DFT results

| formula | system | method | remark | segregation energy from a substitutional site in bulk Mo (negative if bound) [eV] |
|---|---|---|---|---|
| Be at the Σ3 (111)[1-10] symmetric tilt grain boundary in bcc Mo | most stable interstitial site, one solute atom per 0.69 nm² | DFT-r2SCAN | this method missed its lab check | -1.39 |